TM gives YAsO3 (#160) an average volume per atom of 17.2 Å³/atom. AM05 predicts that Mo2VHf2 (#166) (+3.6% uniaxial strain parallel to [11-20]) has a N(E) within ~0.2 eV of EF of 1.114 states/eV per atom. rVV10 gives AsSeI (#11) a Hill-averaged shear modulus GH of 8.54 GPa, a polycrystalline Young's modulus (Hill) of 22.69 GPa and a polycrystalline Poisson's ratio ν (Hill average) of 0.329. optB88-vdW gives IrRh3 (#221) (-1.5% uniaxial strain parallel to [001]) a N(E) within ~0.2 eV of EF of 1.336 states/eV per atom, an average Fermi velocity of 4.899 10⁵ m/s, an energy relative to the unstrained structure of 3.313 meV/atom and a uniaxial stress σ (positive in tension) of -4.997 GPa. r2SCAN meta-GGA gives In2PdAu (#6) an average volume per atom of 19.7 Å³/atom. PBEsol+DMFT gives half-Heusler RhTiSb a largest screened d-shell local moment in the paramagnetic phase of 0.044 μB and a highest instantaneous on-site magnetic moment of the d electrons of 1.585 μB. MACE-MPA-0 (machine-learned potential) gives TeSe3O (#1) (remark: without LO-TO splitting) a highest optical phonon frequency at Γ of 524 cm⁻¹. AM05 predicts that YV2Ga2 (I4/mmm) (at 20 GPa) has a N(E) within ~0.2 eV of EF of 0.881 states/eV per atom. MEAM (force field) predicts that V (Im-3m) (-0.75% uniaxial strain along [111]) has an energy relative to the unstrained structure of 0.311 meV/atom and a uniaxial stress σ (positive in tension) of -0.952 GPa. DFT-LDA gives CuTiSc (#129) a N(E) within ~0.2 eV of EF of 1.336 states/eV per atom. DFT-LDA predicts that Zr2AsP (R3m) has a N(E) within ~0.2 eV of EF of 0.190 states/eV per atom and an average Fermi velocity of 3.461 10⁵ m/s. r²SCAN+D3(BJ)-ATM gives AcLuS3 (Cmcm) a computed E_gap of 1.24 eV.